First-principles data

1. Sr5Ca3N4Se (Cm): r²SCAN hole eff. mass (directional harmonic avg.) 0.659 m_0
2. KAlS2 (C2): WC (remark: doubtful) hole eff. mass (directional harmonic avg.) 2.268 m_0
3. PbHg2MgTe2S2 (C2): r²SCAN (remark: doubtful) hole eff. mass (directional harmonic avg.) 1.964 m_0
4. CdMg3S3Se (R3m): SOGGA hole eff. mass (directional harmonic avg.) 0.494 m_0
5. AuBiOSe (P4/nmm): SCAN (remark: doubtful: the gap is so narrow that the bands may be inverted) hole eff. mass (directional harmonic avg.) 0.268 m_0
6. ordered In0.6Ga0.4N (I-4m2): AK13 hole eff. mass (directional harmonic avg.) 0.252 m_0
7. ScIn4N5 (I4/m): GGA-PBEsol hole eff. mass (directional harmonic avg.) 0.536 m_0, VRH shear modulus G 103.7 GPa, Hill Young's modulus EH 262.0 GPa, elastic constant C11 309.5 GPa, elastic constant C12 120.5 GPa
8. Cd2ZrO4 (Pbam): r²SCAN (remark: doubtful) hole eff. mass (directional harmonic avg.) 1.250 m_0
9. YNbO4 (I4_1/amd): r²SCAN hole eff. mass (directional harmonic avg.) 1.542 m_0
10. rock-salt CsF, +0.75% (001) biaxial strain: vdW-DF2 (remark: doubtful) hole eff. mass (directional harmonic avg.) 2.086 m_0
11. ZnBi2TiO6 (R3): r2SCAN+D3(BJ)-ATM hole eff. mass (directional harmonic avg.) 1.534 m_0
12. SrAg2S2 (P-3m1): LDA hole eff. mass (directional harmonic avg.) 0.297 m_0, VRH shear modulus G 26.93 GPa, Hill Young's modulus EH 72.09 GPa, elastic constant C11 120.7 GPa, elastic constant C12 55.12 GPa
13. Na2TlAsSe4 (I-42m): HSE06 (remark: doubtful) hole eff. mass (directional harmonic avg.) 0.771 m_0
14. MgCd3Se2Te2 (Amm2): HSE12 hole eff. mass (directional harmonic avg.) 0.313 m_0, VRH shear modulus G 15.67 GPa, Hill Young's modulus EH 42.11 GPa, ν (Hill average) 0.344, isotropic aggregate VP 3.583 km s⁻¹, speed of sound (shear waves, polycrystal) 1.748 km s⁻¹
15. ZnSiPAs (Cc): r²SCAN hole eff. mass (directional harmonic avg.) 0.237 m_0
16. β-BaHfP2O8: r²SCAN (remark: doubtful) hole eff. mass (directional harmonic avg.) 2.058 m_0
17. Ag2GaBSe2S2 (C2): mBEEF hole eff. mass (directional harmonic avg.) 0.838 m_0, mixing energy relative to Ag2GaBS4 and Ag2GaBSe4 in the I-4 structure 1.577 meV per atom
18. Lu4N2O3 (C2/m): r2SCAN+D3(BJ)-ATM hole eff. mass (directional harmonic avg.) 2.296 m_0
19. YMoN3 (Ama2): r2SCAN+rVV10 hole eff. mass (directional harmonic avg.) 0.839 m_0
20. Sr3Bi2Se6 (R-3m): TASK hole eff. mass (directional harmonic avg.) 0.695 m_0
21. CdTlGaSe2Te2 (C2): GGA-PBEsol hole eff. mass (directional harmonic avg.) 0.132 m_0, VRH shear modulus G 14.31 GPa, Hill Young's modulus EH 36.76 GPa, ν (Hill average) 0.285, isotropic aggregate VP 2.772 km s⁻¹
22. AsSeCl (P2_1/m): rev-vdW-DF2 hole eff. mass (directional harmonic avg.) 1.528 m_0
23. Al3PAsSb (Cm): HLE17 (remark: doubtful) hole eff. mass (directional harmonic avg.) 0.490 m_0
24. BaBeSnO4 (Cm): r²SCAN hole eff. mass (directional harmonic avg.) 2.728 m_0